Simulation summary

At the r2SCAN+D3(BJ) level, SnCl4 (tin tetrachloride) in #13 ((001) plane strained biaxially by +1.6%) (remark: doubtful) shows a harmonic average of the effective mass of holes over crystal directions of 2.248 m0.

At the r2SCAN level, In3AlP4 in #215 shows a harmonic average of the effective mass of holes over crystal directions of 0.259 m0.

At the PBE+D3(BJ) level, ZrSnS3Se in #156 shows a harmonic average of the effective mass of holes over crystal directions of 0.311 m0.

According to vdW-DF-C09, ZrSi3O8 in #160 (fixed GeSi3O8 cell) has a harmonic average of the effective mass of holes over crystal directions of 1.681 m0.